Calculated properties

A free-standing 2D crystal of Ga6Se3Te2S was studied in MACE-MPA-0+D3(BJ) (machine-learned potential) (remark: doubtful: the cell and its end members may not have kept one structure), where its mixing enthalpy ΔH_mix with respect to Ga2SeS and Ga2SeTe in the same 2D structure equals -6.287 meV per atom.